When ordered FeAl$_{1.5}$Ga$_{0.5}$ in C2 (same cell size and shape as Ru$_{2}$Al$_{3}$Ga) is calculated with PBEsol, the B$_{0}$ is 108 GPa.